Task: estimate the ωB97X-D3(BJ) result for gaseous TaF5(NCMe) (name: (acetonitrile)pentafluorotantalum).
Answer: largest F–Ta–N bond angle 180 degrees